SiSeS (Pccm, orthorhombic) by MACE-MPA-0 (machine-learned potential) (remark: doubtful: it includes the strain energy of another functional's geometry) → energy relative to the Pbcm order with 33% unlike pairs 2.729 meV/atom